Calculated properties

| Compound | Symmetry | System | Theory | Remark | Result |
|---|---|---|---|---|---|
| α-quartz SiO2(10-10) with 7.6 vicinal SiOH/nm² | - | band of the antisymmetric deformation of CH3 bonded to Si (6 modes per cell) at the reacting site after the step O-H* + SiMe3(NMe2) → O-SiMe3* + HNMe2, 1.3 nm² cell | GGA-PBEsol | not checked against measurements; the product may have lower forms; rough, from few k-points | IR band intensity per simulation cell (sum over both field directions parallel to the surface) 8.4 km/mol |
| monoclinic ZrO2 | P21/c | Nb on Zr's site next to interstitial O, charge -2, spin 1/2, about C1 symmetry, nucleus: O with 3 Zr at 2.15 to 2.25 Å and 1 Nb at 2.33 Å, 2.33 Å from the atom with the most spin | PBEsol on HSE06 geometries | - | isotropic hyperfine parameter a for ¹⁷O -0.77 MHz; ¹⁷O dipolar hyperfine coupling T (A∥ = a_iso + 2T) -2.08 MHz; ¹⁷O quadrupole coupling constant -0.83 MHz; integrated spin magnetization in the atom's Voronoi volume 0.023 electrons |
| SiCl4 on Si-terminated tetragonal WSi2(112) with 2.4 preadsorbed O atoms per nm² | - | 1.24 nm² cell | RPBE//rev-vdW-DF2 | the same calculation in rev-vdW-DF2 missed its lab check on clean surfaces; the layer rearranges into a lower form than its reference | chemisorption or physisorption energy (negative if bound) 0.25 eV; adsorption energy relative to that on the clean surface (positive = destabilized) 0.02 eV |
| amorphous indium gallium zinc oxide with an atomic ratio of In:Ga:Zn = 2:1:3 | - | Zn atom (bonded to 4 O; 2.75 Å from the defect) (the lower in coupling of 2 such) at interstitial H (charge +1; as a hydroxyl; nearest metals In at 2.5 Å, Zn at 2.6 Å, In at 2.6 Å, Zn at 2.7 Å and Zn at 2.8 Å) | LAK on r²SCAN geometries | such values missed their lab check; a learned potential made the glass | ⁶⁷Zn quadrupole coupling C_Q (eQV_zz/h) -21.5 MHz |
| baddeleyite-type HfO2 | - | defect pair of an interstitial H atom and Sc substituting for Hf, charge -1, spin 1/2, about C1 symmetry, nucleus: Hf with 7 O at 2.04 to 2.24 Å, 3.38 Å from the atom with the most spin | HSE | this charge is never the stable one | integrated spin magnetization in the atom's Voronoi volume 0.023 electrons; s-orbital spin population in the atom's PAW sphere 0.001 electrons; atomic d spin population ρ_d (PAW sphere) 0.022 electrons |
| gas-phase ligand exchange Sb(N(CH3)2)3 + AlH3 → SbH(N(CH3)2)2 + AlH2(N(CH3)2) | - | - | transition-state theory with Eckart tunneling on ωB97M-V//ωB97X-D3(BJ) | not checked against measurements; in ωB97M-V at 300 °C it's limited by collisions, so only an upper bound; overstated, as the saddle lies below the reactants; the pair may be trapped as a complex | log10 per-collision reaction probability (HPL, 100 °C) 0.0; log10 per-collision reaction probability (HPL, 200 °C) 0.0; log10 per-collision reaction probability (HPL, 300 °C) 0.0; log10 per-collision reaction probability (HPL, 400 °C) 0.0 |
| TiN | #225 | open step along [11-2] on the Ti-terminated (111) surface, unreconstructed, one layer high, from the vicinal (153) surface with terraces 4.5 Å wide, second lowest-energy edge termination in PBEsol at midway chemical potentials, whose least coordinated atom is Ti with 2 neighbours, stoichiometric | r²SCAN+rVV10 on rescaled PBEsol geometries | run without spin, though a magnetic state lies lower; such dipoles came out smaller than the few measured ones | dipole moment per step-edge period μ_step (positive for a work function decrease) 0.999 D |
| ZnTe (F-43m) with As on 6.25% of the Te sites (1.1×10²¹ cm⁻³) | - | periodic array of neutral dopants, at the undoped r2SCAN+rVV10 lattice, no spin-orbit coupling | LAK on r²SCAN geometries | not checked against measurements | number of free holes per dopant atom 1 |
| ZnO | - | defect pair of Na substituting for Zn and Na substituting for Zn, charge -1, spin 1/2, about Cs symmetry, nucleus: Zn with 4 O at 1.94 to 1.98 Å, 1.98 Å from the atom with the most spin, mean of 2 alike | DD-PBE0 on HSE06 geometries | the isotropic part lacks core polarization | ⁶⁷Zn Fermi contact parameter a -17.0 MHz; axial component (A∥ − A_iso)/2 of the ⁶⁷Zn hyperfine tensor -1.88 MHz |
| a-InZnO (In:Zn = 1:5) | - | Zn atom (bonded to 4 O; 3.93 Å from the defect) at an O vacancy (charge +2; the missing O was bonded to 4 Zn; nearest metals Zn at 2.0 Å, Zn at 2.1 Å, Zn at 2.3 Å, Zn at 2.5 Å and Zn at 3.3 Å) | HSE06 on r²SCAN geometries | such values missed their lab check; a learned potential made the glass; includes a lasting rearrangement of the glass | ⁶⁷Zn quadrupole coupling C_Q (eQV_zz/h) -28.1 MHz |
| InP | - | Cu substituting for In, net spin 2 μB at charge 0 and 1 μB at charge -1 | HSE | such energies were too low in their lab check | vertical emission energy for recombination of a conduction band electron with the defect in charge state 0 1.01 eV; E_opt (vertical), hole photoionization to the valence band from charge 0 0.34 eV |
| bare GaN(10-10) | - | ordered monolayer of the phosphonic acid C11H25O3P (R-PO(OH)2 → RPO3H* + H*, R = undecyl, H* on a surface anion), 3.04 molecules per nm², 1 per cell | r²SCAN+rVV10 on rev-vdW-DF2 geometries | not checked against measurements; protons moved, so the layer isn't quite the equation's product | per-molecule reaction energy ΔE_r (from the uncoated surface and gaseous reactant, ΔE_r < 0 favorable) -6.36 eV |
| Ge | - | defect pair of a substitutional C dopant and a substitutional Bi dopant, at the measured lattice, charge 0, spin 1/2, about C3v symmetry, nucleus: Ge with 4 Ge at 2.45 to 2.46 Å, 5.88 Å from the atom with the most spin, mean of 3 alike | PBEsol on HSE06 geometries | the isotropic part lacks core polarization | isotropic ⁷³Ge hyperfine constant -10.8 MHz; ⁷³Ge axial hyperfine parameter b (defined by A∥ = a + 2b) -0.30 MHz |
| reaction of [TeO(OH)2(H2O)2] with H3PO4 in water to give [Te(H2PO4)(OH)3(H2O)] and H2O | - | ligand, in any protonation state: phosphate | PBE0-D3(BJ)/SMD//B3LYP-D4 with 12 explicit outer waters | not checked against measurements, and ωB97M-V/SMD's mean absolute error on binding constants is 2.5 log units | decadic logarithm of K_eq at 25 °C -1.1 |
| gaseous Sn(dmamp) | - | name: (1-dimethylamino-2-methyl-2-propoxo)tin | binary-encounter-Bethe (BEB) theory on Hartree-Fock orbitals with an ωB97M-V threshold | this method missed its lab check | peak electron-impact TICS 23.2 Å² |
| otherwise bare Si(001) 2×1 surface whose outermost layer is Ge | - | reaction SiHCl* → SiH* + Cl* (decomposition of an adsorbed fragment; the group's Cl moves to a surface Ge atom that is two bonds from its site) bridging the two atoms of one dimer (Ge and Ge), 2.36 nm² cell | r²SCAN+rVV10 | its k-points omit Γ, so the gap may be too wide | calculated E_gap (thin slab, incl. surface states, before reaction) 0.74 eV |